DFT results

Within r²SCAN, 9R Li (space group R-3m) (r2SCAN structure) is found to have an average carrier speed at the Fermi level of 9.13 ×10⁵ m/s.

LiRh3 (space group Imm2) (r2SCAN-relaxed structure, a < c < b) was studied in PBEsol, where its average carrier speed at the Fermi level equals 5.32 ×10⁵ m/s.

Ta5Ge3 (space group I4/mcm) (r2SCAN structure) was studied in r2SCAN with spin–orbit coupling, where its average carrier speed at the Fermi level equals 3.06 ×10⁵ m/s.

Within HSE06, Mg3Ni2Ga (space group Fd-3m) (at the r2SCAN equilibrium geometry) is found to have an average carrier speed at the Fermi level of 7.70 ×10⁵ m/s.

Within HSE06, LaTe3 (space group Cmcm) (r2SCAN-relaxed structure, a < c < b) (remark: without dispersion, so weakly bound layers or chains may lie too far apart) is found to have an average carrier speed at the Fermi level of 16.6 ×10⁵ m/s.

Within PBEsol, eta2-CuAl (structure optimized with r2SCAN, axes chosen so that a > c > b) is found to have an average carrier speed at the Fermi level of 11.1 ×10⁵ m/s.

Ca2Ir2Si (space group C2/c) (structure optimized with r2SCAN, axes chosen so that a > c > b) was studied in PBEsol, where its average carrier speed at the Fermi level equals 4.59 ×10⁵ m/s.

Within LAK, C15 LaNi2 (at the r2SCAN equilibrium geometry) is found to have an average carrier speed at the Fermi level of 4.36 ×10⁵ m/s.

Within PBEsol, Zr2Cd (space group I4/mmm) (at the r2SCAN equilibrium geometry) is found to have an average carrier speed at the Fermi level of 4.39 ×10⁵ m/s.

KIn4 (space group I4/mmm) (at the r2SCAN equilibrium geometry) was studied in r²SCAN, where its average carrier speed at the Fermi level equals 10.3 ×10⁵ m/s.

Within r²SCAN, L12 Al3Li (at the r2SCAN equilibrium geometry) is found to have an average carrier speed at the Fermi level of 13.0 ×10⁵ m/s.

Hf2Rh (space group Fd-3m) (at the r2SCAN equilibrium geometry) was studied in r2SCAN with spin–orbit coupling, where its average carrier speed at the Fermi level equals 2.05 ×10⁵ m/s.

Within HSE06, ZrVP (space group Pnma) (at the r2SCAN equilibrium geometry, lattice constants ordered b < a < c) is found to have an average carrier speed at the Fermi level of 4.33 ×10⁵ m/s.

Within r2SCAN with spin–orbit coupling, Al5Mo (space group R-3c) (at the r2SCAN equilibrium geometry) is found to have an average carrier speed at the Fermi level of 6.83 ×10⁵ m/s.

Pd3Bi (space group Pmma) (DFT structure at the r2SCAN level, a axis longest and c shortest) was studied in HSE06, where its average carrier speed at the Fermi level equals 6.16 ×10⁵ m/s.

Within r2SCAN with spin–orbit coupling, Pt3Sb2 (space group Ibam) (r²SCAN meta-GGA geometry, axes labelled b, a, c from longest to shortest) is found to have an average carrier speed at the Fermi level of 6.59 ×10⁵ m/s.

MgPt5P (space group P4/mmm) (at the r2SCAN equilibrium geometry) was studied in PBEsol, where its average carrier speed at the Fermi level equals 5.67 ×10⁵ m/s.

LuB2C2 (space group P4/mbm) (r2SCAN structure) was studied in r2SCAN with spin–orbit coupling, where its average carrier speed at the Fermi level equals 8.71 ×10⁵ m/s.

Within LAK, AuCu3-type YSn3 (at the r2SCAN equilibrium geometry) is found to have an average carrier speed at the Fermi level of 11.3 ×10⁵ m/s.

BaHg2Tl2 (space group P42/mnm) (at the r2SCAN equilibrium geometry) was studied in HSE06, where its average carrier speed at the Fermi level equals 5.73 ×10⁵ m/s.

Within r2SCAN with spin–orbit coupling, FeSi-type PtGa (at the r2SCAN equilibrium geometry) is found to have an average carrier speed at the Fermi level of 5.15 ×10⁵ m/s.

Within LAK, Mg3Ir (space group P63cm) (at the r2SCAN equilibrium geometry) is found to have an average carrier speed at the Fermi level of 7.10 ×10⁵ m/s.

Pt2Si3 (space group P63/mmc) (at the r2SCAN equilibrium geometry) was studied in PBEsol, where its average carrier speed at the Fermi level equals 9.07 ×10⁵ m/s.

Within PBEsol, Sc2Au2Sn (space group P4/mbm) (at the r2SCAN equilibrium geometry) is found to have an average carrier speed at the Fermi level of 5.92 ×10⁵ m/s.

PtSn4 (space group Ccce) (r²SCAN meta-GGA geometry, axes labelled b, a, c from longest to shortest) was studied in r2SCAN with spin–orbit coupling, where its average carrier speed at the Fermi level equals 6.63 ×10⁵ m/s.

Within PBEsol, YPt2Si2 (space group I4/mmm) (at the r2SCAN equilibrium geometry) is found to have an average carrier speed at the Fermi level of 5.87 ×10⁵ m/s.

Within r2SCAN with spin–orbit coupling, Ta2PdSe6 (space group C2/m) (structure optimized with r2SCAN, axes chosen so that a > c > b) (remark: without dispersion, so weakly bound layers or chains may lie too far apart) is found to have an average carrier speed at the Fermi level of 3.95 ×10⁵ m/s.

Within PBEsol, YCuAs2 (space group P4/nmm) (at the r2SCAN equilibrium geometry) is found to have an average carrier speed at the Fermi level of 11.0 ×10⁵ m/s.

Within PBEsol, BaPt2Ga2 (space group P21/c) (structure optimized with r2SCAN, axes chosen so that a > c > b) is found to have an average carrier speed at the Fermi level of 4.01 ×10⁵ m/s.

LaRu2P2 (space group I4/mmm) (at the r2SCAN equilibrium geometry) was studied in r²SCAN, where its average carrier speed at the Fermi level equals 5.32 ×10⁵ m/s.

Chevrel phase CdMo6Se8 (at the r2SCAN equilibrium geometry) was studied in LAK, where its average carrier speed at the Fermi level equals 1.55 ×10⁵ m/s.

Within r2SCAN with spin–orbit coupling, Sc2RuSi2 (space group C2/m) (structure optimized with r2SCAN, axes chosen so that a > c > b) is found to have an average carrier speed at the Fermi level of 2.47 ×10⁵ m/s.